Task: estimate the r2SCAN-D4//ωB97X-D3(BJ) result for gaseous MoO(acac)⁺ (triplet, cation of: (acetylacetonato)oxomolybdenum) (remark: the singlet is spin-contaminated, so the true gap may differ much).
Answer: ΔE_elec(singlet − triplet) 0.18 eV

Q: What does DFT-PBEsol give for the perovskite modification of BaTiO₃ ((111) film at -2% biaxial strain, space group R3m, pseudocubic axes a ≤ b ≤ c, single domain at 0 K and fixed strain) (remark: the same calculation in r2SCAN+rVV10 missed its lab check; functionals disagree over twofold along one direction; the cell is polar, so this may be a frozen ferroelectric's response)?
A: The average static dielectric constant is 73.9, the static dielectric constant εs normal to the film plane is 55.2, the a-axis static dielectric constant is 73.3, the static εr along b is 73.3 and the static dielectric tensor component εcc is 74.9.

Q: What does TASK on r2SCAN geometries give for the hexagonal stacking inclusion, four layers thick, on (111) in ZnTe [F-43m] (both faces together, repeated every 57 Å) (remark: not checked against measurements; a shift away from the gap comes only from the repetition)?
A: The calculated decrease in band gap is 0.000 eV, the valence band maximum relative to that of the perfect crystal is 0.014 eV and the conduction-band-edge shift with respect to the defect-free crystal, ΔE_CBM is 0.014 eV.

Q: What does DFT-r2SCAN give for an O atom (bonded to 1 In, 1 Ga and 1 Zn; 3.27 Å from the defect) at an O vacancy holding two H (charge +2; as one H on metal and a hydroxyl; the missing O was bonded to 2 Ga and 1 Zn; nearest metals Ga at 1.8 Å, Zn at 1.9 Å, Ga at 2.4 Å, In at 2.8 Å and Zn at 3.6 Å) in amorphous InGaZnO4 (cooled at 270 K/ps) (remark: such values missed their lab check; a learned potential made the glass; includes a lasting rearrangement of the glass)?
A: The ¹⁷O quadrupolar coupling constant C_Q is 4.54 MHz and the electric-field-gradient (EFG) asymmetry η is 0.67.

Task: estimate the LC-ωPBE-D3(BJ)/SMD//B3LYP-D4 with no outer waters result for the aqueous conversion of [Hf(C4H3O6)(OH)(H2O)3] (capped octahedral, singlet, ligand bound by 1 alcohol O and 2 carboxyl O, protonated at alcohol O) to [Hf(C4H4O6)(OH)2(H2O)] (octahedral, singlet, ligand bound by 1 alcohol OH and 2 carboxyl O, protonated at alcohol O and coordinated alcohol O) (balanced by liquid water; ligand, in any protonation state: L-tartrate) (remark: not checked against measurements).
Answer: standard Gibbs free energy change at 25 °C -6.0 kJ/mol

Task: estimate the r2SCAN+rVV10 result for a Cl atom (bonded to Ga) of gaseous gallium monochloride (GaCl) (isolated molecule).
Answer: bonded Cl–Ga distance 2.20 angstrom

Q: What does r2SCAN + transition-state theory with a kT/h prefactor give for a near-interface Ge dangling bond backed by three Ge, GeO₂ on Ge(001) (0.9 Å into the Ge from interface 1, total charge -1, reaction: Ge-H + H in a bond of the channel → bare Ge + H2) (remark: one path at one site in one model; the bonds that change differ from those named; not checked against measurements)?
A: The log10 of the zero-point-energy-corrected forward reaction frequency in Hz (s⁻¹) at 125 °C is 7.9, the log10 of the zero-point-energy-corrected forward reaction frequency in Hz (s⁻¹) at 400 °C is 10.2, the log10(k_rev/s⁻¹) with zero-point energy correction at 125 °C is -6.8 and the log10(k_rev/s⁻¹) with zero-point energy correction at 400 °C is 1.5.

Task: estimate the PBE0-D3(BJ) result for gaseous InEtCl2.
Answer: total dipole moment 4.08 D, E_HOMO -8.17 eV, calculated ε_LUMO − ε_HOMO 6.48 eV, zero-point vibrational correction 175.5 kJ/mol, standard molar entropy S°_m(298 K) 390 J/(mol K) and harmonic frequency of the mode with the highest IR intensity 362 cm⁻¹

Q: What does transition-state theory on r2SCAN+rVV10 give for one CH4 molecule in a-SiOCN (11 at.% H, Si₄₀O₄₀N₁₈C₁₀H₁₄ supercell) (at one cell's bottleneck, in a ring of 9 Si, 6 N and 3 O atoms, centred 1.74 Å from the nearest atom of the undisturbed glass, closest contact H to H 1.84 Å) (remark: not checked against measurements; the glass is a bond-switching model; uncertain by an order of magnitude or more; a real film may be far more permeable)?
A: The log10 of that cell's dilute-gas permeability in mol/(m s Pa) at 200 °C is -29.7 and the log10 of that cell's dilute-gas permeability in mol/(m s Pa) at 400 °C is -25.3.

Task: estimate the DFT (LDA) result for anatase-type TiO₂ with Hf occupying 2 of the Ti sites in 8 formula units (one quasi-random cell, stress-free, space group C2/m, the ideal anatase cell's axes a ≤ b, single domain at 0 K and fixed strain) (remark: the same calculation in r2SCAN+rVV10 missed its lab check; functionals give different space groups).
Answer: average static dielectric constant 46.6, a-axis static dielectric constant 73.3, static εr along b 44.3 and static dielectric tensor component εcc 22.2

Task: estimate the ωB97M-V//r2SCAN+rVV10 result for SiH3Cl adsorbed on Si(100)-(2×1), with one Cl on each dimer atom (coverage 0.85 per nm², intact) (remark: not checked against measurements).
Answer: adsorption energy E_ads (negative = exothermic) -0.23 eV

Q: What does PBE0-D3(BJ) give for the gas-phase reaction LaHCl2 → LaCl2 + H (remark: not checked against measurements)?
A: The bond-breaking enthalpy at 298 K is 277.7 kJ/mol and the ΔrS(298 K, 1 bar) is 99 J/(mol K).

Task: estimate the DFT-PBEsol result for polar orthorhombic (Pca21) Hf₀.₇₅Zr₀.₂₅O₂ with La on 12.5% of the cation sites and compensating vacancies on 3.12% of the O sites (stress-free, one quasi-random Hf21Zr7La4O62 cell, single domain, axis 1 the long one and 3 along the polarization as counted from fluorite) (remark: not checked against measurements; functionals disagree widely).
Answer: piezoelectric coefficient e33 -0.51 C/m2

Task: estimate the r2SCAN+rVV10 on rescaled rev-vdW-DF2 geometries result for O in place of one Si atom in the top plane of the Si-terminated NbSi2(10-12) surface (O relaxes off the site) (remark: the same calculation in rev-vdW-DF2 missed its lab check on pure metals).
Answer: ΔE for host + H₂O(g) → host with O replacing one Si + H₂(g) + Si(s) -0.44 eV and segregation energy relative to the equivalent site 4.1 Å below the surface (negative if this site is favored) -3.09 eV

Q: What does scalar-relativistic PBE0 give for an isolated neutral Rb–Tl atom pair (lowest electronic state found, relative to the separate atoms) (remark: not checked against measurements; lacks spin-orbit coupling, which matters here)?
A: The interatomic potential energy U(r) at r = 1.8 Å is 13.66 eV, the interatomic potential energy U(r) at r = 2 Å is 7.022 eV, the interatomic potential energy U(r) at r = 2.2 Å is 3.553 eV, the interatomic potential energy U(r) at r = 2.4 Å is 1.710 eV, the interatomic potential energy U(r) at r = 2.6 Å is 0.748 eV and the interatomic potential energy U(r) at r = 2.8 Å is 0.264 eV.

Q: What does ωB97M-V/C-PCM//B3LYP-D4 with no outer waters give for the aqueous equilibrium [Ru(H2O)6]³⁺ + C2H3O2⁻ ⇌ [Ru(C2H3O2)(H2O)5]²⁺ + H2O (ligand, in any protonation state: acetate) (remark: the same calculation in ωB97M-V/SMD missed its lab check)?
A: The common logarithm of the equilibrium binding constant at 25 °C is 26.9.